Computed values

With rev-vdW-DF2, we obtain for the band of the Si-O stretch of OH bonded to Si (2 modes per cell) at the reacting site before the step Hf-O-H* + GaMe3 → Hf-O-GaMe2* + CH4 (earlier: HfCl4 binds at O-H and loses Cl as HCl, then H2O replaces the grafted group's Cl with OH, releasing HCl (three times)) on low-cristobalite SiO$_{2}$(101) (single-silanol coverage: 4.9 nm⁻²) (lateral cell size 1.6 nm²) (remark: not checked against measurements) an IR intensity per cell with the field normal to the surface of 100 km/mol.